| crystal | space group | system | theory | result |
|---|---|---|---|---|
| Cs3Sc2PuTe6 | C2/m | - | r2SCAN+rVV10 | Pu-site μ<sub>spin</sub> magnitude (incl. SOC) 4.77 μB |
| NiPd<sub>5</sub>Zn<sub>4</sub> | P4/mmm | - | r²SCAN | ω<sub>p</sub> 5.21 eV; root mean square (RMS) electron velocity on the Fermi surface 6.44 ×10⁵ m/s; electrical resistivity times electron MFP 13.9 ×10⁻¹⁶ Ω m²; minimum plasma frequency 4.96 eV; maximum plasma frequency 5.67 eV; resistivity–mean free path product along the best axis 11.7 ×10⁻¹⁶ Ω m² |
| Rb<sub>2</sub>ScNp<sub>3</sub>O<sub>12</sub> | R-3m | - | r²SCAN | d<sub>NN</sub>(Np–O) 1.91 Å; d<sub>NN</sub>(Sc–O) 2.09 Å; d<sub>NN</sub>(Rb–O) 3.34 Å |
| CeGdS<sub>3</sub> | Pnma | - | r2SCAN shifted to the HSE06 gap | calculated optical absorption onset relative to E<sub>g</sub> 0.13 eV; threshold energy for direct absorption of 10 per micrometer 3.58 eV; direct optical absorption coefficient α at λ = 589 nm 6.8 per μm; ideal solar cell efficiency for a 0.5 μm thick absorber with direct absorption only 27.0 % |
| TlAlOS | Pca2<sub>1</sub> | - | r2SCAN+rVV10 | cell volume per atom 19.9 Å^3/atom |
| ScAuSn | P6<sub>3</sub>mc | - | r²SCAN | d<sub>NN</sub>(Au–Sn) 2.75 Å; d<sub>NN</sub>(Sc–Au) 2.86 Å |
| Ti<sub>2</sub>Fe<sub>5</sub>AlB<sub>2</sub> | P4/mbm | - | r²SCAN | μ_Ti -0.55 μB; μ_Al -0.04 μB; μ_B -0.10 μB |
| ZrP<sub>2</sub>S<sub>6</sub> | P4<sub>2</sub>/m | - | r2SCAN + spin-orbit coupling | spin-splitting energy ΔE (VB) 0.00 meV; spin-splitting parameter α of the valence band 0.00 eV Å; magnitude of the conduction-band spin splitting 0.00 meV; SOC-induced spin-splitting parameter α (conduction band) 0.00 eV Å |
| La<sub>8</sub>CuAg<sub>2</sub> | C2/m | - | r²SCAN | ω<sub>p</sub> 2.36 eV; root mean square (RMS) electron velocity on the Fermi surface 2.71 ×10⁵ m/s; electrical resistivity times electron MFP 25.6 ×10⁻¹⁶ Ω m²; minimum plasma frequency 2.15 eV; maximum plasma frequency 2.65 eV; resistivity–mean free path product along the best axis 21.3 ×10⁻¹⁶ Ω m² |
| NiSn | P6<sub>3</sub>/mmc | - | r²SCAN | average interband dielectric loss factor ε″ over the 800–2500 nm band 19 |
| Pb<sub>2</sub>UTeO<sub>8</sub> | P2<sub>1</sub>/c | - | r²SCAN | average Bader volume of Pb 22.0 Å3; average Bader volume of U 14.7 Å3; average Bader volume of Te 8.6 Å3; average Bader volume of O 14.0 Å3 |
| Rb<sub>3</sub>Sn<sub>2</sub>Br<sub>4</sub>Cl<sub>3</sub> | Imm2 | - | r2SCAN+rVV10 | cell volume per atom 36.6 Å^3/atom |
| La3SnO | Imm2 | 119Sn Mössbauer spectrum | r2SCAN+rVV10 | δ(Sn) relative to CaSnO<sub>3</sub> or SnO<sub>2</sub> 1.89 mm/s; QS(Sn) 0.63 mm/s; Sn-site V<sub>zz</sub> -7.57 ×10²¹ V/m²; Sn quadrupolar asymmetry parameter η<sub>Q</sub> 0.19 |
| Ca<sub>3</sub>Co<sub>4</sub>Ga<sub>4</sub> | I-43m | - | r²SCAN | net spin moment 0.00 μB per atom |
| PtGe2Te2S2 | C2/m | - | HSE06 | calculated band-gap energy 0.48 eV |
| YFeRuB<sub>2</sub> | I-4m2 | - | r²SCAN | μ_Y -0.06 μB; μ_Fe 2.20 μB; μ_Ru 0.15 μB; μ_B -0.08 μB |